Computed values

A C atom (in C4H10AlO4; bonded to 3 H and C; one of 2 alike) of the adsorbed product of the step O-AlMe(OiPr)* + O3 → O-Al(OiPr)(CH2-OOOH)* (earlier: AlMe2(OiPr) monomer binds at O-H and loses Me as CH4) on hydroxylated α-cristobalite SiO$_{2}$(101) (single silanols, 4.9 OH/nm²) (at a coverage of 0.61/nm²) was studied in PBEsol ΔSCF on r²SCAN+rVV10 geometries (remark: not checked against measurements; the product may have lower forms), where its C 1s binding energy shift relative to C bonded to 3 H and C in gas-phase AlMe2(OiPr) equals -0.38 eV.